Simulation summary

Q: What does r2SCAN+rVV10 give for F2 adsorbed on bare Al(111) (coverage 0.91 per nm², reacted: split into 2 × F (on Al), 1 F-F bond opened)?
A: The adsorbate-induced work function change is 0.78 eV.

Q: What does rev-vdW-DF2 give for Al(N(CH3)2)(iPr-amd) adsorbed on Al-terminated Ni2Al3(10-11) (iPr-amd: N,N'-diisopropylacetamidinate)?
A: The work function change upon adsorption at one adsorbate per 1.93 nm² is -0.42 eV and the harmonic ν_max of the adsorbate is 3035 cm⁻¹.